Computed values

crystal; system; method; remark; work function φ [eV]
Ti₆Bi₂N; (0001) slab, about 14 Å thick (on the ordered crystal's own axes), with Sb for the outermost Bi; r2SCAN; doubtful; 3.9